Simulation summary

At the rev-vdW-DF2//r²SCAN+rVV10 level, a neutral Sb atom on Ge's site in Cl-passivated Ge(001)-(2×1) (1.28 nm² cell) (remark: r2SCAN+rVV10 missed its lab check) shows a layer-9-to-layer-2 segregation energy, negative values favour segregation of -0.20 eV, a segregation energy from the ninth to the third atomic layer (between the dimer rows), negative if favourable of -0.05 eV, a segregation energy from layer 9 to layer 3 (beneath a dimer row), negative if favorable of -0.20 eV, a segregation energy from layer 9 to layer 4 (between dimer rows), negative if favorable of -0.12 eV, a fourth-layer segregation energy under a dimer row, referenced to the ninth layer, negative if favourable of -0.09 eV and a ΔE(9→6), negative when favorable of -0.09 eV.
According to PBE0-D3(BJ), gaseous HfCl3(NHiPr) has a shortest Hf-Cl bond in the coordination sphere of the central atom of 2.321 angstrom, a maximum Hf-Cl distance between the central atom and its ligands of 2.332 angstrom, a d(Hf-N), centre to ligand of 1.968 angstrom, an IAO charge on the central Hf of 1.28 e and a q(Hf) of the central atom from Bader analysis of 2.43 e.
According to r²SCAN+rVV10, zinc blende Al0.75Sc0.25N with P on 8.33% of the anion sites (stress-free, one quasi-random Al36Sc12P4N44 cell) has an effective coordination number of Al of 3.7, an average length of bonds to Al of 1.916 angstrom, an effective coordination number of Sc of 3.9, an average length of bonds to Sc of 2.095 angstrom, an effective coordination number of N of 3.8 and an average length of bonds to N of 1.938 angstrom.
According to r²SCAN+rVV10 on rescaled rev-vdW-DF2 geometries, inward diffusion of F at the Al-terminated γ-TiAl(110) surface (indices of the four-atom cell, 1.5 F atoms/nm², from its most stable site up to 2.15 Å deep to that 2.15 to 5 Å deep) (remark: not checked against measurements; the slab may have a lower magnetic state) has an overall activation energy (no ZPE) of 0.72 eV.